Simulation summary

MgPo (magnesium polonide) (P63mc)
functional: the relaxation of a second structure type (r²SCAN)
DFT bandgap shift ΔEg on going to the rocksalt phase: -1.31 eV
volume change on transformation to the rock-salt structure: -21.8 %